DFT results

According to WC, niobium phosphide in #225 (remark: doubtful: it includes the strain energy of another functional's geometry) has a relative total energy (I41md phase taken as zero) of 405.9 meV per atom.